DFT results

We ran rev-vdW-DF2 on N2H4 adsorbed on Ir(111) precovered with 1.2 (EtCp) per nm² (1.61 nm² cell) and found that its shortest N–Ir bond length between adsorbate and surface is 2.14 Å, its intra-adsorbate N–H bond length is 1.03 Å and its nitrogen–nitrogen bond length in the adsorbate is 1.45 Å.